Simulation summary

Crystal	Space group	Method	Remark	Energy of mixing from Li4TaBiNb2O12 and Li4TaBiV2O12 in the R3 structure [meV/atom]
VNbBiTaLi<sub>4</sub>O<sub>12</sub>	R3	DFT (r2SCAN)	doubtful: it includes the strain energy of another functional's geometry	3.222